At the PET-OMat-S (machine-learned potential) level, BaCd5 [P6/mmm] shows a GH of 10.62 GPa, a polycrystalline Young's modulus (Hill) of 28.82 GPa, an elastic constant C11 of 48.44 GPa, an elastic constant C12 of 30.14 GPa, an elastic constant C13 of 28.22 GPa and an elastic constant C33 of 36.93 GPa.
According to MACE-MPA-0 (machine-learned potential), HgRhNiIn [F-43m, cubic] has a GH of 26.46 GPa, a polycrystalline Young's modulus (Hill) of 74.36 GPa, an elastic constant C11 of 138.2 GPa, an elastic constant C12 of 126.8 GPa, an elastic constant C44 of 63.53 GPa and a Hill-averaged Poisson ratio of 0.405.
According to PET-OMat-S (machine-learned potential), Li3TaTe4 [P-43m, cubic] has a GH of 2.60 GPa, a polycrystalline Young's modulus (Hill) of 7.00 GPa, an elastic constant C11 of 19.44 GPa, an elastic constant C12 of 1.60 GPa, an elastic constant C44 of 0.75 GPa and a Hill-averaged Poisson ratio of 0.345.
At the SevenNet-0 (machine-learned potential) level, HfTi2IrAu2Al3 [Amm2, orthorhombic] shows a GH of 12.74 GPa, a polycrystalline Young's modulus (Hill) of 36.99 GPa, a Hill-averaged Poisson ratio of 0.452, a polycrystalline longitudinal sound velocity of 3.829 km s⁻¹, a shear sound speed (polycrystalline) of 1.131 km s⁻¹ and a θD^el of 148.0 K.
At the PET-MAD-S 1.6 (machine-learned potential) level, In4Sn2TeS [I-4, tetragonal] shows a GH of 17.83 GPa, a polycrystalline Young's modulus (Hill) of 46.55 GPa, an elastic constant C11 of 53.43 GPa, an elastic constant C12 of 32.21 GPa, an elastic constant C13 of 32.53 GPa and an elastic constant C33 of 57.45 GPa.
According to DFT-PBEsol, Sr6Cu2AuBi3 [Immm] has a GH of 21.26 GPa, a polycrystalline Young's modulus (Hill) of 53.55 GPa, a Hill-averaged Poisson ratio of 0.259, a polycrystalline longitudinal sound velocity of 3.100 km s⁻¹, a shear sound speed (polycrystalline) of 1.768 km s⁻¹ and a θD^el of 188.2 K.
According to MACE-MPA-0 (machine-learned potential), Ba3FeNb2O9 [P-3m1] has a GH of 21.02 GPa, a polycrystalline Young's modulus (Hill) of 59.50 GPa, an elastic constant C11 of 185.3 GPa, an elastic constant C12 of 90.68 GPa, an elastic constant C13 of 72.15 GPa and an elastic constant C33 of 214.6 GPa.
According to PET-OMAD-S (machine-learned potential), Hg3NI3 [Pm] has a GH of 7.00 GPa, a polycrystalline Young's modulus (Hill) of 19.25 GPa, a Hill-averaged Poisson ratio of 0.375, a polycrystalline longitudinal sound velocity of 2.110 km s⁻¹, a shear sound speed (polycrystalline) of 0.944 km s⁻¹ and a θD^el of 101.9 K.
According to PET-OMAD-S (machine-learned potential), scandium vanadate [Cmcm, orthorhombic] has a GH of 46.37 GPa, a polycrystalline Young's modulus (Hill) of 117.5 GPa, an energy relative to the I41/a phase of -7.91 meV/atom, a Hill-averaged Poisson ratio of 0.267, a polycrystalline longitudinal sound velocity of 6.524 km s⁻¹ and a shear sound speed (polycrystalline) of 3.681 km s⁻¹.
At the SevenNet-0 (machine-learned potential) level, WCu2Ni [I4/mmm, tetragonal] shows a GH of 58.24 GPa, a polycrystalline Young's modulus (Hill) of 160.1 GPa, an elastic constant C11 of 266.8 GPa, an elastic constant C12 of 199.8 GPa, an elastic constant C13 of 178.9 GPa and an elastic constant C33 of 259.5 GPa.
At the PET-MAD-S 1.6 (machine-learned potential) level, Ba2Zn2SiSn [P-6m2, hexagonal] shows a GH of 27.96 GPa, a polycrystalline Young's modulus (Hill) of 69.33 GPa, an elastic constant C11 of 90.30 GPa, an elastic constant C12 of 23.12 GPa, an elastic constant C13 of 28.30 GPa and an elastic constant C33 of 63.43 GPa.
According to PET-OMat-S (machine-learned potential), Li2MgBrCl3 [Amm2, orthorhombic] has a GH of 12.69 GPa, a polycrystalline Young's modulus (Hill) of 32.03 GPa, a highest zone-center phonon frequency of the computed cell of 350.8 cm^-1, an alloy formation enthalpy from the Cmmm parent compounds Li2MgBr4 and Li2MgCl4 of 5.249 meV/atom, a Hill-averaged Poisson ratio of 0.262 and a polycrystalline longitudinal sound velocity of 3.939 km s⁻¹.
According to PET-OMAD-S (machine-learned potential), ZrPdSi [Pnma, orthorhombic] has a GH of 86.40 GPa, a polycrystalline Young's modulus (Hill) of 218.8 GPa, a Hill-averaged Poisson ratio of 0.266, a polycrystalline longitudinal sound velocity of 5.903 km s⁻¹, a shear sound speed (polycrystalline) of 3.333 km s⁻¹ and a θD^el of 437.4 K.
According to PBEsol+SOC, Tl3ClBr2 [P-3m1] has a GH of 7.36 GPa, a polycrystalline Young's modulus (Hill) of 19.87 GPa, an elastic constant C11 of 32.23 GPa, an elastic constant C12 of 14.40 GPa and an elastic constant C13 of 20.04 GPa.
According to PET-MAD-S 1.6 (machine-learned potential), Rb4AlGa3Si2Ge2 [Imm2, orthorhombic] has a GH of 24.19 GPa, a polycrystalline Young's modulus (Hill) of 58.25 GPa, a highest zone-center phonon frequency of the computed cell of 434.0 cm^-1, an alloy formation enthalpy from the P-6m2 parent compounds Rb2Ga2SiGe and Rb2Al2SiGe of 2.728 meV/atom, a Hill-averaged Poisson ratio of 0.204 and a polycrystalline longitudinal sound velocity of 4.231 km s⁻¹.
At the PET-MAD-S 1.6 (machine-learned potential) level, HfNb3C2P2 [P3m1, trigonal] shows a GH of 128.3 GPa, a polycrystalline Young's modulus (Hill) of 316.7 GPa, an elastic constant C11 of 323.3 GPa, an elastic constant C12 of 114.4 GPa, an elastic constant C13 of 134.5 GPa and an elastic constant C33 of 382.4 GPa.
According to PET-MAD-S 1.6 (machine-learned potential), FrAgCuPo2 [I-4m2] (remark: doubtful: it relaxed to a cell whose proportions differ from the given one's by over 8%) has a GH of 14.74 GPa, a polycrystalline Young's modulus (Hill) of 37.53 GPa, an elastic constant C11 of 47.43 GPa, an elastic constant C12 of 11.85 GPa, an elastic constant C13 of 21.94 GPa and an elastic constant C33 of 41.71 GPa.
At the PET-OMAD-S (machine-learned potential) level, La3GaO [Pm-3m, cubic] shows a GH of 21.32 GPa, a polycrystalline Young's modulus (Hill) of 57.67 GPa, an elastic constant C11 of 121.1 GPa, an elastic constant C12 of 37.34 GPa, an elastic constant C44 of 13.07 GPa and a Hill-averaged Poisson ratio of 0.353.
According to SevenNet-0+D3(BJ) (machine-learned potential), Lu4S3O4 [Amm2] has a GH of 44.10 GPa, a polycrystalline Young's modulus (Hill) of 115.5 GPa, a Hill-averaged Poisson ratio of 0.309, a polycrystalline longitudinal sound velocity of 4.376 km s⁻¹, a shear sound speed (polycrystalline) of 2.300 km s⁻¹ and a θD^el of 306.6 K.
According to SevenNet-0+D3(BJ) (machine-learned potential), Ca2GaSbO6 [C2/m, monoclinic] has a GH of 70.93 GPa, a polycrystalline Young's modulus (Hill) of 185.2 GPa, a Hill-averaged Poisson ratio of 0.305, a polycrystalline longitudinal sound velocity of 6.960 km s⁻¹, a shear sound speed (polycrystalline) of 3.683 km s⁻¹ and a θD^el of 540.3 K.
According to PET-MAD-S 1.6 (machine-learned potential), SnPb2ZnSeTe3 [Pm, monoclinic] has a GH of 13.19 GPa, a polycrystalline Young's modulus (Hill) of 33.78 GPa, a highest zone-center phonon frequency of the computed cell of 152.0 cm^-1, an alloy formation enthalpy from the Amm2 parent compounds Pb3ZnSeTe3 and Sn3ZnSeTe3 of -0.581 meV/atom, a Hill-averaged Poisson ratio of 0.281 and a polycrystalline longitudinal sound velocity of 2.539 km s⁻¹.
At the DFT-PBEsol level, KLaTe2 [R-3m, rhombohedral] shows a GH of 15.40 GPa, a polycrystalline Young's modulus (Hill) of 38.78 GPa, an elastic constant C11 of 52.35 GPa, an elastic constant C12 of 15.31 GPa, an elastic constant C13 of 17.73 GPa and an elastic constant C33 of 37.36 GPa.
At the DFT (LDA) level, Pb3SnSeTe3 [P4/mmm, tetragonal] shows a GH of 30.28 GPa, a polycrystalline Young's modulus (Hill) of 75.90 GPa, an elastic constant C11 of 91.38 GPa, an elastic constant C12 of 57.89 GPa, an elastic constant C13 of 5.57 GPa and an elastic constant C33 of 140.9 GPa.
According to PET-MAD-S 1.6 (machine-learned potential), Sc2P [P4/nmm] has a GH of 67.11 GPa, a polycrystalline Young's modulus (Hill) of 164.0 GPa, an elastic constant C11 of 158.9 GPa, an elastic constant C12 of 65.15 GPa, an elastic constant C13 of 50.60 GPa and an elastic constant C33 of 244.6 GPa.
According to PET-MAD-S 1.6 (machine-learned potential), In3GaN3Sb [Pm] has a GH of 25.09 GPa, a polycrystalline Young's modulus (Hill) of 66.96 GPa, a Hill-averaged Poisson ratio of 0.335, a polycrystalline longitudinal sound velocity of 3.978 km s⁻¹, a shear sound speed (polycrystalline) of 1.984 km s⁻¹ and a θD^el of 249.1 K.
According to PET-OMat-S+D3(BJ) (machine-learned potential), Sr2ZnPAs [Cmc21] has a GH of 29.94 GPa, a polycrystalline Young's modulus (Hill) of 74.35 GPa, a Hill-averaged Poisson ratio of 0.242, a polycrystalline longitudinal sound velocity of 4.417 km s⁻¹, a shear sound speed (polycrystalline) of 2.578 km s⁻¹ and a θD^el of 289.0 K.
At the PET-MAD-S 1.6 (machine-learned potential) level, Mg5S3SeTe [Imm2, orthorhombic] shows a GH of 19.60 GPa, a polycrystalline Young's modulus (Hill) of 52.07 GPa, a Hill-averaged Poisson ratio of 0.329, a polycrystalline longitudinal sound velocity of 5.255 km s⁻¹, a shear sound speed (polycrystalline) of 2.655 km s⁻¹ and a θD^el of 301.7 K.
At the PET-OMat-S (machine-learned potential) level, Pd4AgGaP [P4/mmm, tetragonal] shows a GH of 49.60 GPa, a polycrystalline Young's modulus (Hill) of 133.5 GPa, an elastic constant C11 of 193.1 GPa, an elastic constant C12 of 139.1 GPa, an elastic constant C13 of 102.1 GPa and an elastic constant C33 of 221.1 GPa.
According to PET-OMAD-S (machine-learned potential), HfZr4Ag [P4/mmm, tetragonal] has a GH of 21.69 GPa, a polycrystalline Young's modulus (Hill) of 60.41 GPa, an elastic constant C11 of 126.3 GPa, an elastic constant C12 of 60.52 GPa, an elastic constant C13 of 92.53 GPa and an elastic constant C33 of 101.7 GPa.
According to SevenNet-0+D3(BJ) (machine-learned potential), Zr2S4Br3Cl [P1, triclinic] has a GH of 9.72 GPa, a polycrystalline Young's modulus (Hill) of 25.39 GPa and a Hill-averaged Poisson ratio of 0.306.
At the DFT-PBEsol level, NaPSe2 [R3m, rhombohedral] shows a GH of 26.64 GPa, a polycrystalline Young's modulus (Hill) of 67.64 GPa, an elastic constant C11 of 100.6 GPa, an elastic constant C12 of 29.17 GPa and an elastic constant C13 of 24.84 GPa.
According to MACE-MPA-0 (machine-learned potential), Cs5CuO2Te [P4/mmm] has a GH of 8.23 GPa, a polycrystalline Young's modulus (Hill) of 21.71 GPa, an elastic constant C11 of 33.99 GPa, an elastic constant C12 of 12.84 GPa, an elastic constant C13 of 12.52 GPa and an elastic constant C33 of 36.33 GPa.